Q: What does LDA (VWN) give for cubic BN (remark: doubtful: it includes the strain energy of another functional's geometry)?
A: The relative energy E_rel (reference: P63/mmc structure) is -63.63 meV/atom.